Simulation summary

## thermal rhodium ALD on Rh(100) with CpRh(η4-butadiene) pulsed first and H2O second, doses: 10 Pa for 2 s then 100 Pa for 10 s, with 5 s purges
a mean-field microkinetic model on rev-vdW-DF2 (worse than guessing on published processes) results
remark: this model missed its lab check; the precursor already loosens a ligand as it lands; the model has no sink for the precursor's carbon, so any that stays limits growth; saturation is unsure, as dense layers rebuild the surface; self-limited growth
net growth per cycle (GPC) of Rh at 300 °C: 1.9 atoms/nm²
net growth per cycle (GPC) of Rh at 400 °C: 2.0 atoms/nm²